Calculated properties

- IrMnO₄ (space group I4₁md): r²SCAN+rVV10 magnetic moment 0.0 μ_B/atom
- As₄Os (space group C222₁), temperature: 300: Boltzmann equation in PET-MAD, on a structure that the potential relaxed and DFT didn't coherence (tunnelling) conductivity normalised to total κL at 300 K (BTE, MLIP force constants) 0.43 %, 4ph share of the total scattering rate of heat-carrying phonons at 300 K (phonon BTE with an ML potential) 2.8 %, phonon MFP at 50% of cumulative κL at 300 K from the Boltzmann transport equation with an MLIP 85.8 nm, κ_lat (a axis, 300 K, MLIP-BTE) 16.19 W/m-K, phononic thermal conductivity κph parallel to the crystallographic b axis at 300 K from the BTE with a machine learning potential (MLP) 13.69 W/m-K, κL along c at 300 K (MLIP-BTE) 15.18 W/m-K
- AlN₂Zr₄ (space group Cmcm): r²SCAN, with independent particles 193 nm k value of the film 1.95, film n at 193 nm 1.92, thickness giving an optical density (OD) of 3 at a wavelength of 193 nm 54 nm
- anti-Ruddlesden-Popper OSb₂Sr₄: r²SCAN+rVV10 energy of the next band above the CBM at the same k-point, relative to the CBM 0.52 eV, smallest energy separation to the next band among states near the valence band maximum 0.00 eV, mh* along the lightest direction 0.37 m0, highest hole effective mass in any crystal direction 1.60 m0, absolute VBM offset between spin channels 0.00 eV, splitting between the top two valence bands at the VBM 0.00 eV
- La3GaO6 (space group Cmc21): r²SCAN lattice thermal conductivity along the a axis at 300 K from the Boltzmann transport equation with r2SCAN 2.97 W/m-K, r2SCAN lattice thermal conductivity κL in the b direction at 300 K from the phonon Boltzmann equation 2.54 W/m-K, lattice contribution to the c-axis thermal conductivity at 300 K from Boltzmann transport theory at the r2SCAN level 4.17 W/m-K, mean free path above which phonons carry half of the heat at 300 K (Boltzmann transport, r²SCAN) 44.3 nm, κL (avg., isotopically pure, 300 K, r2SCAN-BTE) 3.23 W/m-K, 4-phonon to total scattering rate ratio for heat-carrying modes (phonon BTE, r2SCAN, 300 K) 6.3 %
- CaMg2As2 (space group P-3m1), (10-11) surface: r²SCAN+rVV10 surface energy σ 0.7 J/m^2
- Li₇O₆Ta (space group R3): r²SCAN shear modulus 64 GPa, elastic modulus (E) 160 GPa
- IrGa2Si2 (space group C2/m): r²SCAN minimum Grüneisen parameter of zone-center modes above 50 cm⁻¹ 0.73, Gruneisen parameter of the highest-frequency Gamma-point phonon 1.72, frequency shift per unit pressure of the highest Gamma-point phonon 5.19 cm⁻¹ per GPa, maximum zone-center phonon frequency without the nonanalytic correction 409 cm-1, pressure derivative of the highest Raman-active phonon frequency 5.19 cm⁻¹ per GPa, bulk modulus B under hydrostatic conditions 136 GPa